* cubic Y2Rh2O7 in Fd-3m, No. 227: r²SCAN elastic constant C11 337 GPa, elastic constant C12 145 GPa, elastic constant C44 92.2 GPa
* monoclinic yttrium orthotantalate in P21/c, No. 14: r²SCAN elastic constant C11 217 GPa, elastic constant C12 85.5 GPa, elastic constant C13 89.8 GPa, elastic constant C22 307 GPa, elastic constant C23 110 GPa, elastic constant C33 317 GPa